Crystal; Space group; Functional; Energy of formation [eV per atom]; experiment
hexagonal CaCuP; P6₃/mmc, #194; r2SCAN meta-GGA; -1.00; -
rhombohedral MgN₁₄Sc₃Ti₉; R3, #146; r2SCAN meta-GGA; -1.87; -
Pb2MgMoO6; Pnma; r²SCAN+U; -1.97; -
PdSiSe; Pca21; r2SCAN meta-GGA; -0.47; -
orthorhombic O₃RhY; Pnma, #62; r2SCAN meta-GGA; -2.45; -
Sc2Be3Zn; P63/mmc; r2SCAN meta-GGA; -0.16; -
monoclinic Nb₂O₅; C2/m, #12; HSE06 hybrid DFT; -2.67; Nb2O5 (phase not stated): formation enthalpy -463.2 kcal/mol (298 K)
cubic La₇O₂₆Sr₂₀; Fm-3m, #225; r2SCAN meta-GGA; -2.89; -
orthorhombic Ga₂Se₃; Cmc2₁, #36; vdW-DF-cx; -0.52; Ga2Se3 (phase not stated): formation enthalpy -406 kJ/mol
monoclinic Li₈N₁₂W₆Zr; C2/m, #12; r2SCAN meta-GGA; -0.92; -
hexagonal Laves phase Be₂W; -; r2SCAN meta-GGA; -0.32; -
monoclinic As₃HgPSi₂Zn; Pc, #7; r²SCANh; -0.18; -